Q: What does r2SCAN give for Bi2MoO6 (bismuth molybdenum oxide) (Cmce)?
A: The density is 8.41 g/cm³, the energy above competing phases is 57 meV/atom and the cohesive energy is 4.69 eV/atom.
Measurements on Bi2MoO6 (γ, Pca21) find a density of 8.25 g/cm³ (X-ray density, X-ray diffraction).

Q: What does r2SCAN give for FeGa2Al (P2/m)?
A: The density is 5.98 g/cm³, the energy above competing phases is -5 meV/atom and the cohesive energy is 3.63 eV/atom.